Relaxed structures from a DFT study of the reaction NbI5* → NbI4* + I* on Si-terminated NbSi2(10-12) precovered with 6.5 CH3 per nm²

They can include metastable forms and reference structures, such as a clean host or a free molecule. Learned potentials proposed many of the starting structures, and made any amorphous part.

A slab (C10H30Nb27Si60), relaxed in rev-vdW-DF2 with the first 45 atoms held:
127
Lattice="14.3393 0 0 -4.658 10.7008 0 0 0 25" pbc="T T F"
Si 10.837 1.617 6
Si 6.56 2.243 6.037
Si -0.275 5.184 6
Si 9.787 5.81 6.037
Si 2.952 8.751 6
Si -1.325 9.377 6.037
Si 13.782 0.504 6.487
Si 2.67 4.071 6.487
Si 5.897 7.638 6.487
Nb 8.364 0.541 6.881
Si 4.105 1.081 6.863
Nb 11.592 4.108 6.881
Si 7.332 4.648 6.863
Nb 0.479 7.674 6.881
Si 10.559 8.215 6.863
Nb 0.284 2.986 7.313
Nb 3.511 6.553 7.313
Nb 6.738 10.12 7.313
Nb 1.702 0.082 7.744
Nb 4.929 3.648 7.744
Nb 8.156 7.215 7.744
Si 9.119 3.031 7.763
Si -1.993 6.598 7.763
Si 1.234 10.165 7.763
Si 12.238 1.901 8.138
Si 1.126 5.468 8.138
Si 4.353 9.035 8.138
Si 6.803 2.023 8.588
Si 2.526 2.649 8.626
Si 10.03 5.59 8.588
Si 5.753 6.216 8.626
Si -1.082 9.157 8.588
Si 8.981 9.783 8.626
Si 9.748 0.911 9.076
Si -1.364 4.478 9.076
Si 1.863 8.045 9.076
Nb 4.331 0.947 9.47
Si 0.071 1.487 9.451
Nb 7.558 4.514 9.47
Si 3.298 5.054 9.451
Nb 10.785 8.081 9.47
Si 6.525 8.621 9.451
Nb 10.589 3.393 9.901
Nb -0.523 6.96 9.901
Nb 2.704 10.526 9.901
Nb 12.017 0.493 10.288
Si 5.095 3.414 10.337
Nb 0.896 4.062 10.299
Si 8.3 6.982 10.309
Si -2.792 10.552 10.306
Nb 4.114 7.659 10.396
Si 8.204 2.285 10.71
Si 11.439 5.852 10.677
Si 0.278 9.446 10.721
Si 12.876 3.08 11.121
Si 4.985 10.212 11.089
Si 1.75 6.701 11.24
Si 9.21 9.557 11.199
Si 2.751 2.44 11.266
Si 5.909 6.005 11.277
Si -2.191 8.47 11.706
Si 5.722 1.292 11.804
Si 8.905 4.89 11.815
Nb 0.318 1.349 12.038
Nb 3.492 4.93 11.966
Nb 6.793 8.541 11.999
Si 2.329 9.068 12.104
Si 10.46 1.854 12.174
Si -0.681 5.405 12.211
Nb 3.321 0.199 12.387
Nb 6.58 3.756 12.395
Nb 9.77 7.347 12.383
Nb 8.1 0.761 12.807
Nb 11.2 4.399 12.796
Si 12.318 0.216 12.858
Si 1.19 3.665 12.89
Nb 0.021 7.973 12.863
Si 4.413 8.375 13.111
Si 7.399 6.305 13.182
Si -3.731 9.765 13.215
Si 4.203 2.736 13.276
Si 12.811 2.485 13.462
Si -2.312 6.739 13.497
Si 8.921 3.114 13.65
Si 1.376 5.845 13.73
Si 5.584 10.355 13.947
Si 0.382 10.121 14.386
H 6.786 1.308 14.521
H 6.337 4.234 14.519
H 3.839 6.444 14.645
C 6.699 5.303 14.665
H 2.912 10.339 14.707
C 3.947 7.535 14.768
C 6.674 0.266 14.935
C -1.398 7.331 15.04
H -0.371 7.835 14.957
C 12.42 3.335 15.125
H 11.686 4.187 15.056
H 5.819 5.824 15.059
C 3.969 2.738 15.184
H 2.99 7.921 15.151
H 3.03 2.259 15.497
H 3.968 3.784 15.527
H 7.457 5.231 15.455
H 4.738 7.712 15.512
C 9.038 3.274 15.571
H -1.002 3.761 15.551
C 1.443 5.587 15.646
H -2.011 8.061 15.582
H 4.808 2.225 15.674
H -1.199 6.457 15.677
H 11.972 2.617 15.827
C 6 10.115 15.8
H 9.74 2.501 15.917
H 9.397 4.251 15.929
H 2.363 5.055 15.927
H 6.702 9.28 15.944
H 6.723 0.414 16.027
H 8.062 3.057 16.031
H 0.596 4.971 15.982
H -1.642 10.133 15.989
C -0.549 10.184 16.09
H 11.137 0.328 16.188
H 1.415 6.546 16.182
H 5.092 9.933 16.395
H 4.351 0.416 16.618
H -0.226 9.351 16.738
